trigonal LuLaGeN2O2 (P3m1) was studied in DFT-HSE06, where its ΔH_f equals -1.79 eV per atom.
tetragonal ZnAg2Ba2O2Te2 (I4/mmm) was studied in DFT-HSE06, where its ρ equals 6.993 g/cc, its average nearest-neighbor distance equals 2.615 Å, its lattice constant a equals 4.335 Å, its lattice parameter c equals 21.31 Å and its mean distance d_avg of the 4 nearest atoms from the Te site equals 2.877 Å.
Ca2LaInSi (I4mm) was studied in rVV10, where its electronic density of states near the Fermi level (within about 0.2 eV) equals 1.038 states/eV per atom.
orthorhombic SnCdO2 (Pmm2) (external pressure of 4 GPa) was studied in HISS, where its conduction-band effective mass equals 0.30 m_0.
In the lab, unstrained Ta2C (hexagonal) shows a band gap of 0 eV (metallic, no gap). tetragonal Ta2C (tantalum hemicarbide) (I4/mcm) (at the lattice parameters of Mn2C) was studied in MS1, where its theoretical band gap equals 0.00 eV.
Within SevenNet-0 (machine-learned potential), monoclinic Zr6CN5 (C2/m) (uniaxial strain ∥ [010]: -1%) is found to have a volume of 12.4 Å3/atom.
Within DFT-r2SCAN, L12 Co3Pt (remark: doubtful) is found to have a Fermi velocity averaged over the Fermi surface of 3.855 10⁵ m/s.
Ca2Co3As4 (P4mm) was studied in DFT-r2SCAN, where its lattice constant a equals 4.033 Å, its lattice parameter c equals 9.579 Å, its ρ equals 5.932 g/cc and its average nearest-neighbor distance equals 2.485 Å.
Within TASK, monoclinic C38H22 (P2_1/c) (external pressure of 1 GPa) is found to have an orientationally averaged effective hole mass (harmonic average) of 2.898 m_0.
tetragonal Sr2AlNbO6 (strontium aluminum niobate) (P4/mmm) was studied in DFT-r2SCAN, where its volume equals 12.0 Å3/atom.
Within BLYP, rhombohedral Cd3PbS2Se2 (R3m) is found to have a conduction-band effective mass of 0.22 m_0.
Within DFT-r2SCAN, orthorhombic Al4Cu2WNb (C222) (C222 ordered phase) is found to have a ρ of 7.287 g/cc, an average nearest-neighbor distance of 2.582 Å, a lattice constant a of 5.196 Å, a b lattice parameter of 15.57 Å and a lattice parameter c of 8.648 Å.